First-principles data

Formula, Case, Theory, Remark, Base-10 logarithm of the defect diffusivity in cm²/s at 100 °C in the +2 charge state, Base-10 logarithm of the defect diffusivity in cm²/s at 200 °C in the +2 charge state, Base-10 logarithm of the defect diffusivity in cm²/s at 300 °C in the +2 charge state, Base-10 logarithm of the defect diffusivity in cm²/s at 400 °C in the +2 charge state
oxygen vacancy in amorphous indium–gallium–zinc oxide (In:Ga:Zn atomic ratio 2:1:1), "number of atoms: 171, sample index: 7", HISS + transition-state theory with r²SCAN prefactors, a learned potential made the glass; not checked against measurements; corrected for the glass's own relaxation, -21.4, -17.0, -14.1, -12.2